interstitial H near the interface of orthorhombic Hf0.5Zr0.5O2(100) on amorphous Al2O3 (1.4 Å into the orthorhombic Hf0.5Zr0.5O2 from interface 1, bonded to 1 O + 1 Zr at charge +1, bonded to 2 Hf + 1 Zr at charge -2) was studied in HSE06 hybrid DFT (remark: one site in one model; the H stays a proton, with its electrons on the stack's own atoms; this method missed its lab check), where its a$_{iso}$ (91Zr, atom with the most spin, q = 0) equals 47.1 MHz.